Compound	System	Theory	Remark	Result
RuOF4 + HI → Ru(OH)F4I (addition, gas phase)	-	ωB97M-V//ωB97X-D3(BJ)	not checked against measurements; spin-contaminated	ΔH‡ (298 K, singlet path, vs. separated reactants) 144.6 kJ mol⁻¹
protolytic elimination of HCl from TiCl4 + CH3CH2OH to form Ti(CH3CH2O)Cl3 in the gas phase	-	CCSD(T)//ωB97X-D3(BJ)	the same calculation in ωB97M-V missed its lab check on activation energies; its basis overbinds saddles with such heavy atoms, so the barrier is probably too low	ΔH‡ (298 K, singlet path, vs. separated reactants) 15.5 kJ mol⁻¹
the gas-phase oxidative addition NbCp(CO)3 + H2O → NbHCp(OH)(CO)3	-	PW6B95-D3(BJ)//ωB97X-D3(BJ)	the same calculation in ωB97M-V missed its lab check on activation energies	ΔH‡ (298 K, singlet path, vs. separated reactants) 28.4 kJ mol⁻¹
gas-phase exchange reaction of (TMEDA)CoCl2 with SiH2Cl2 yielding (TMEDA)CoHCl and SiHCl3	tmeda: tetramethylethylenediamine	PW6B95-D3(BJ)//ωB97X-D3(BJ)	not checked against measurements; the saddle lies below the separated products	enthalpy change from separated reactants to the quartet-path TS at 298 K 56.8 kJ mol⁻¹